First-principles data

HgIr<sub>2</sub>Te (space group P-6m2) was studied in r²SCAN+rVV10, where its net magnetization equals 0.00 μ_B/atom.
Within r²SCAN, As<sub>4</sub>Ba<sub>3</sub>CaLi<sub>4</sub> (space group P6<sub>3</sub>/mmc) is found to have a net magnetization of 0.00 μ_B/atom.
AsAu<sub>2</sub>K (space group P4/nmm) was studied in r²SCAN, where its net magnetization equals 0.00 μ_B/atom.
Within r²SCAN+D4, I<sub>2</sub>La<sub>2</sub>Te (space group R-3m) is found to have a net magnetization of 0.00 μ_B/atom.
Within r²SCAN+rVV10, Te<sub>3</sub>Zr (space group P2<sub>1</sub>/m) is found to have a net magnetization of 0.00 μ_B/atom.
CuHfZr (space group P4/nmm) was studied in r²SCAN, where its net magnetization equals 0.00 μ_B/atom.
Ruddlesden-Popper Ba2ZrO4 (space group I4/mmm) was studied in r²SCAN+rVV10, where its net magnetization equals 0.00 μ_B/atom.
BF<sub>6</sub>Lu (space group I-4) was studied in r²SCAN, where its net magnetization equals 0.00 μ_B/atom.
Within r²SCAN+D4, Bi<sub>2</sub>PoTe<sub>2</sub> (space group R-3m) is found to have a net magnetization of 0.00 μ_B/atom.
BiIO<sub>2</sub>Pb (space group Cmcm) was studied in HSE, where its net magnetization equals 0.00 μ_B/atom.
Within HSE, GeIn<sub>2</sub>O<sub>6</sub>Si (space group C2) is found to have a net magnetization of 0.00 μ_B/atom.
PdPoSb (space group R3) was studied in GGA-PBEsol, where its net magnetization equals 0.00 μ_B/atom.
Within r²SCAN, CsMnTe<sub>2</sub> (space group I-4m2) is found to have a net magnetization of 1.00 μ_B/atom.
Within r²SCAN, AlBe<sub>2</sub>GeLi<sub>4</sub> (space group P-6m2) is found to have a net magnetization of 0.00 μ_B/atom.
Within r²SCAN+rVV10, CaCuP (space group P63/mmc) is found to have a net magnetization of 0.00 μ_B/atom.
H<sub>4</sub>Ni<sub>3</sub>Zr (space group P-43m) was studied in r²SCAN, where its net magnetization equals 0.00 μ_B/atom.
Within r²SCAN+rVV10, Lu<sub>2</sub>Sb<sub>2</sub>Zr (space group Pnma) is found to have a net magnetization of 0.00 μ_B/atom.
LiSn (space group P4/mmm) was studied in r²SCAN, where its net magnetization equals 0.00 μ_B/atom.
Na<sub>2</sub>O<sub>3</sub>Te (space group P2<sub>1</sub>/c) was studied in rev-vdW-DF2, where its net magnetization equals 0.00 μ_B/atom.
Within r²SCAN, MoGa2 (space group I4/mmm) is found to have a net magnetization of 0.00 μ_B/atom.
Within r²SCAN, Hf<sub>3</sub>OsSb<sub>2</sub>Sc<sub>3</sub> (space group P-62m) (remark: the magnetic order is undecided) is found to have a net magnetization of 0.17 μ_B/atom.
Within r²SCAN, Sm2SiO4Te (space group Pbcm, #57) (remark: 4f moments left out) is found to have a net magnetization of 0.00 μ_B/atom.
Within r²SCAN, Ba<sub>13</sub>K<sub>2</sub>S<sub>14</sub> (space group I4/m) is found to have a net magnetization of 0.00 μ_B/atom.
Sc2Sb (space group P4/nmm) was studied in r²SCAN (remark: the magnetic order is undecided), where its net magnetization equals 0.14 μ_B/atom.